Computed values

We ran r²SCAN on Zr4Pd3Pt (space group Pm) and found that its CIELAB lightness is 77, its CIELAB a* is -1, its CIELAB yellow-blue coordinate b* is 8 and its C* is 8.
When SrZnGe3 (space group I4mm) is calculated with r²SCAN, the CIELAB lightness is 77, the CIELAB a* is 1, the CIELAB yellow-blue coordinate b* is -4 and the C* is 4.
When Ba2Pt3AgGe4 (space group P-4m2) is calculated with r²SCAN, the CIELAB lightness is 78, the CIELAB a* is 5, the CIELAB yellow-blue coordinate b* is 8 and the C* is 9.
When Ca3LaAl8 (space group R3m) is calculated with r²SCAN, the CIELAB lightness is 82, the CIELAB a* is -1, the CIELAB yellow-blue coordinate b* is 1 and the C* is 1.
When Y3NiCu3 (space group C2/m) is calculated with r²SCAN, the CIELAB lightness is 81, the CIELAB a* is 1, the CIELAB yellow-blue coordinate b* is 6 and the C* is 6.
When BaNiCuGa (space group R3m) is calculated with r²SCAN, the CIELAB lightness is 79, the CIELAB a* is -2, the CIELAB yellow-blue coordinate b* is 7 and the C* is 7.
We ran r²SCAN on Au8Sb (space group I4/mmm) and found that its CIELAB lightness is 87, its CIELAB a* is 1, its CIELAB yellow-blue coordinate b* is 11 and its C* is 11.
When Ba2Au3Al5 (space group Ibam) is calculated with r²SCAN, the CIELAB lightness is 80, the CIELAB a* is 2, the CIELAB yellow-blue coordinate b* is 9 and the C* is 9.
When CaRu2GeN (space group Cmcm) is calculated with r²SCAN, the CIELAB lightness is 78, the CIELAB a* is 0.00, the CIELAB yellow-blue coordinate b* is 3 and the C* is 3.
We ran r²SCAN on Sc4GaGeN2 (space group P-6m2) and found that its CIELAB lightness is 77, its CIELAB a* is 0.00, its CIELAB yellow-blue coordinate b* is 5 and its C* is 5.
We ran r²SCAN+rVV10 on Ge2AsS2 (space group C2/m) and found that its CIELAB lightness is 62, its CIELAB a* is 8, its CIELAB yellow-blue coordinate b* is -3 and its C* is 9.
When Sc2NiRhIn4 (space group Amm2) is calculated with r²SCAN, the CIELAB lightness is 76, the CIELAB a* is 0.00, the CIELAB yellow-blue coordinate b* is 0.00 and the C* is 1.
When IrPt2Ge4 (space group C2/m) is calculated with r²SCAN, the CIELAB lightness is 78, the CIELAB a* is 0.00, the CIELAB yellow-blue coordinate b* is 5 and the C* is 5.
We ran r²SCAN on Y4SnCSb (space group Cmcm) and found that its CIELAB lightness is 70, its CIELAB a* is -2, its CIELAB yellow-blue coordinate b* is 2 and its C* is 3.
When La4RuZn (space group C2/c) is calculated with r²SCAN, the CIELAB lightness is 77, the CIELAB a* is -1, the CIELAB yellow-blue coordinate b* is 2 and the C* is 3.
When MgZn2-type CaCd2 is calculated with r²SCAN, the CIELAB lightness is 88, the CIELAB a* is -5, the CIELAB yellow-blue coordinate b* is 4 and the C* is 7.
When SrLa2Mn2O7 (space group I4/mmm) is calculated with r²SCAN+U, the CIELAB lightness is 37, the CIELAB a* is 12, the CIELAB yellow-blue coordinate b* is 2 and the C* is 12.
When LaMg2Au2Sn2 (space group R-3m) is calculated with r²SCAN, the CIELAB lightness is 77, the CIELAB a* is 0.00, the CIELAB yellow-blue coordinate b* is -2 and the C* is 2.
We ran r²SCAN on YScRuSi2 (space group I-4m2) and found that its CIELAB lightness is 77, its CIELAB a* is 1, its CIELAB yellow-blue coordinate b* is 3 and its C* is 3.
We ran r²SCAN on YSc5Mg6 (space group Immm) and found that its CIELAB lightness is 80, its CIELAB a* is -3, its CIELAB yellow-blue coordinate b* is 3 and its C* is 4.
We ran r²SCAN on Ti2Ta2NbB6 (space group Cmmm) and found that its CIELAB lightness is 75, its CIELAB a* is 2, its CIELAB yellow-blue coordinate b* is 4 and its C* is 4.
When Zn7Ga3 (space group P-1) is calculated with r²SCAN, the CIELAB lightness is 90, the CIELAB a* is -1, the CIELAB yellow-blue coordinate b* is -2 and the C* is 2.
When YAu8In2 (space group C2/m) is calculated with r²SCAN, the CIELAB lightness is 88, the CIELAB a* is -1, the CIELAB yellow-blue coordinate b* is 6 and the C* is 6.
When YMg2Pd4Zn (space group R-3m) is calculated with r²SCAN, the CIELAB lightness is 81, the CIELAB a* is 1, the CIELAB yellow-blue coordinate b* is 15 and the C* is 15.